TlHgF₃ (Pm-3m, #221) was studied in r2SCAN, where its net magnetic moment μ equals 0.00 Bohr magnetons per atom. Within r2SCAN, CoNiSi₄ (P4/mmm, #123) is found to have a net magnetic moment μ of 0.00 Bohr magnetons per atom. Within r²SCAN+U, Na₂Mn₂As₂O₇(AsO₄) (P1, #1) is found to have a net magnetic moment μ of 0.00 Bohr magnetons per atom. Ba₂MnFeO₆ (P-3m1, #164) was studied in r²SCAN+U, where its net magnetic moment μ equals 0.00 Bohr magnetons per atom. Sr₂SiO₃(CO₃) (P2₁, #4) was studied in r2SCAN, where its net magnetic moment μ equals 0.00 Bohr magnetons per atom. CaBe₂P₂ (P-3m1, #164) was studied in r2SCAN, where its net magnetic moment μ equals 0.00 Bohr magnetons per atom. Yb₂NiGa (Amm2, #38) was studied in r2SCAN, where its net magnetic moment μ equals 0.00 Bohr magnetons per atom. Within r2SCAN, Pt₃Cd₄Ga₂ (I4/mmm, #139) is found to have a net magnetic moment μ of 0.00 Bohr magnetons per atom. ScV₄N₅ (R-3m, #166) was studied in r2SCAN, where its net magnetic moment μ equals 0.00 Bohr magnetons per atom. Within r2SCAN, Li₃ScSb₂ (P-3m1, #164) is found to have a net magnetic moment μ of 0.00 Bohr magnetons per atom. Within PBE, H-LaBO3 (P21/m) is found to have a net magnetic moment μ of 0.00 Bohr magnetons per atom. RuRhAs (P4/nmm, #129) was studied in r2SCAN, where its net magnetic moment μ equals 0.00 Bohr magnetons per atom. Within HSE06, Ho₂(BF₄)₃F₃ (P6₃/mmc, #194) (remark: 4f moments left out) is found to have a net magnetic moment μ of 0.00 Bohr magnetons per atom. Within r²SCAN+rVV10, CsSbBr₆ (R-3m, #166) is found to have a net magnetic moment μ of 0.00 Bohr magnetons per atom. Within r2SCAN, Li₃TcO₄ (Cmmm, #65) is found to have a net magnetic moment μ of 0.00 Bohr magnetons per atom. TaNiB (Pnma) was studied in PBE, where its net magnetic moment μ equals 0.00 Bohr magnetons per atom. Ca₂BeP₂ (Pbcm, #57) was studied in r²SCAN+rVV10, where its net magnetic moment μ equals 0.00 Bohr magnetons per atom. Within PBE, ZrVF6 (Fm-3m) is found to have a net magnetic moment μ of 0.00 Bohr magnetons per atom. Within r2SCAN, YScCuZn (P4/nmm, #129) is found to have a net magnetic moment μ of 0.00 Bohr magnetons per atom. Cs4Na2Se3 (Cmcm) was studied in PBE, where its net magnetic moment μ equals 0.00 Bohr magnetons per atom. CsSrI₃ (P6₃/mmc, #194) was studied in r²SCAN+rVV10, where its net magnetic moment μ equals 0.00 Bohr magnetons per atom. Mn5CoGa2 (Pmn21) was studied in r2SCAN, where its net magnetic moment μ equals 0.00 Bohr magnetons per atom. Within r²SCAN+rVV10, HfVBr₆ (P-31m, #162) is found to have a net magnetic moment μ of 0.00 Bohr magnetons per atom. Ba₂ZrTiO₆ (P4/mmm, #123) was studied in r²SCANh, where its net magnetic moment μ equals 0.00 Bohr magnetons per atom.